We ran r2SCAN+rVV10 on a surface Mo atom (bonded to H and 10 Mo, and to C of the adsorbate; level with the adsorbate-free surface's top heavy atom; one of 2 alike) beside the adsorbed product of the step NMe2* → MeN=CH2* + H* (earlier: NMe2 is adsorbed alone) on Mo(110) (clean surface) (at a coverage of 0.89/nm²) (remark: the product may have lower forms) and found that its bond length Mo-H is 2.04 Å, its shortest bond length Mo-Mo is 2.65 Å, its longest bond length Mo-Mo is 3.20 Å and its bond length Mo-C (to the adsorbate) is 2.30 Å.